{"compound": "hydroxylated m-HfO2(-111) (2.3 terminal OH/nm², 2.3 bridging OH/nm²)", "system": "reaction MoF6 → MoF5* + F*, surface cell area 1.31 nm², p = 10 Pa", "method": "transition-state theory on HSE06-D3(BJ)//r²SCAN+rVV10", "remark": "r2SCAN+rVV10 missed its lab check on sticking probabilities; a higher saddle may lie on the way; an unconfirmed saddle; from a constrained structure, not a true saddle; includes a rearrangement of the surface; other bonds change too; the adsorbed and transition states count from slightly different forms of the surface; the adsorbed molecule has a nearly broken bond; the product can fall back, so it assumes a further step that takes 1 s", "log10 of the net rate per site in s⁻¹ at 150 °C, ignoring competing reactions": -1.6, "log10 of the net rate per site in s⁻¹ at 250 °C, ignoring competing reactions": -0.8, "log10 of the net rate per site in s⁻¹ at 350 °C, ignoring competing reactions": -0.3, "log10 of the net rate per site in s⁻¹ at 450 °C, ignoring competing reactions": 0.1}
{"compound": "bare (100) face of TiN", "system": "reaction Y(MeCp)3 → Y(MeCp)2* + MeCp* (Y(MeCp)3 = tris(methylcyclopentadienyl)yttrium) at a full inhibitor layer of butanethiol (bound by BuSH → C4H9S* + ½ H2; 5.6 per nm²), surface cell area 1.78 nm², p = 10 Pa", "method": "transition-state theory on optB88-vdW//r²SCAN+rVV10", "remark": "not checked against measurements; a structure isn't fully relaxed; a surface atom is drawn up, over an unknown barrier; from a constrained structure, not a true saddle; its electronic state is in doubt; the final products' energy is unknown; the reference layer relaxed to a lower form; with estimated vibrations", "log10 of the net rate per site in s⁻¹ at 150 °C, ignoring competing reactions": -91.7, "log10 of the net rate per site in s⁻¹ at 250 °C, ignoring competing reactions": -74.6, "log10 of the net rate per site in s⁻¹ at 350 °C, ignoring competing reactions": -63.0}
{"compound": "clean tungsten (110) surface", "system": "reaction MoF6 → MoF5* + F* at a full inhibitor layer of ethanol (bound by EtOH → C2H5O* + ½ H2; 6.7 per nm²), less one molecule per cell,, surface cell area 1.48 nm², p = 10 Pa", "method": "transition-state theory on r²SCAN+rVV10", "remark": "not checked against measurements; each molecule is taken to wait as the bound ion; from a constrained structure, not a true saddle; the adsorbed precursor is ionized, so this holds only at about one per cell; the inhibitors move aside, over an unknown barrier; the reference layer relaxed to a lower form; the top may be a constrained point on the way into the layer; with estimated vibrations", "log10 of the net rate per site in s⁻¹ at 250 °C, ignoring competing reactions": 3.5, "log10 of the net rate per site in s⁻¹ at 400 °C, ignoring competing reactions": 4.1, "log10 of the net rate per site in s⁻¹ at 550 °C, ignoring competing reactions": 3.9}
{"compound": "a-SiO2 (4.1 OH/nm²)", "system": "reaction O-H* + MoO2Cl2 → O-MoO2Cl* + HCl at a full inhibitor layer of (dimethylamino)dimethyl(3,3,3-trifluoropropyl)silane (bound by SiMe2(C2H4CF3)(NMe2) + H* → SiC5H10F3* + C2H7N; 2.1 per nm²), less one molecule per cell,, surface cell area 1.45 nm², p = 10 Pa", "method": "transition-state theory on r²SCAN+rVV10", "remark": "not checked against measurements; one patch of a glass that a learned potential made; the slab has a lower form; with estimated vibrations", "log10 of the net rate per site in s⁻¹ at 250 °C, ignoring competing reactions": -1.8, "log10 of the net rate per site in s⁻¹ at 400 °C, ignoring competing reactions": -1.8, "log10 of the net rate per site in s⁻¹ at 550 °C, ignoring competing reactions": -1.7}
{"compound": "clean copper (111) surface", "system": "reaction Hf(MeCp)2Me2 → C14H19Hf* + H* (by C-H scission; Hf(MeCp)2Me2 = dimethylbis(methylcyclopentadienyl)hafnium) at a full inhibitor layer of butanethiol (bound by BuSH → C4H9S* + ½ H2; 6.1 per nm²), surface cell area 1.48 nm², p = 10 Pa", "method": "transition-state theory on rev-vdW-DF2//r²SCAN+rVV10", "remark": "not checked against measurements; a surface atom is drawn up, over an unknown barrier; from a constrained structure, not a true saddle; the final products' energy is unknown; with estimated vibrations", "log10 of the net rate per site in s⁻¹ at 150 °C, ignoring competing reactions": -42.4, "log10 of the net rate per site in s⁻¹ at 250 °C, ignoring competing reactions": -34.4, "log10 of the net rate per site in s⁻¹ at 350 °C, ignoring competing reactions": -29.0}
{"compound": "clean ruthenium (0001) surface", "system": "reaction CoCp2 → C10H9Co* + H* (by C-H scission; CoCp2 = bis(cyclopentadienyl)cobalt) at a full inhibitor layer of bis(dimethylamino)dimethylsilane (bound by SiMe2(NMe2)2 → SiC6H17N2* + ½ H2; 1.9 per nm²), surface cell area 1.57 nm², p = 10 Pa", "method": "transition-state theory on rev-vdW-DF2//r²SCAN+rVV10", "remark": "not checked against measurements; assumes that the H is carried off; the inhibitors move aside, over an unknown barrier; with estimated vibrations", "log10 of the net rate per site in s⁻¹ at 150 °C, ignoring competing reactions": -6.1, "log10 of the net rate per site in s⁻¹ at 250 °C, ignoring competing reactions": -5.1, "log10 of the net rate per site in s⁻¹ at 350 °C, ignoring competing reactions": -4.4}
{"compound": "amorphous MoO3 with 4.1 OH per nm² (a model of molybdenum's native oxide), carrying the product of Ru(chd)(CO)3 → Ru(chd)(CO)2* + CO", "system": "reaction Ru(chd)(CO)2* + H2 → RuH(CO)2(chd·H)*, surface cell area 1.46 nm², p = 10 Pa", "method": "transition-state theory on rev-vdW-DF2//r²SCAN+rVV10", "remark": "not checked against measurements; its electronic state is in doubt; one patch of a glass that a learned potential made; the precursor's own reaction is doubtful; the product can fall back, so it assumes a further step that takes 1 s; with estimated vibrations", "log10 of the net rate per site in s⁻¹ at 150 °C, ignoring competing reactions": -8.7, "log10 of the net rate per site in s⁻¹ at 250 °C, ignoring competing reactions": -9.0, "log10 of the net rate per site in s⁻¹ at 350 °C, ignoring competing reactions": -9.3, "log10 of the net rate per site in s⁻¹ at 450 °C, ignoring competing reactions": -9.4}